[OFR2] Ba2 O8 Sr1 V2 [R3̄m, No. 166] (remark: doubtful: the cell and its end members may not have kept one structure): ΔH_mix relative to Ba₃V₂O₈ (R3̄m) and Sr₃V₂O₈ (R3̄m) = 15.41 meV atom⁻¹